{"compound": "ScTiPt", "space_group": "P6̄2m, hexagonal", "method": "mBEEF", "remark": "doubtful: it includes the strain energy of another functional's geometry", "energy of formation [eV/atom]": -0.98}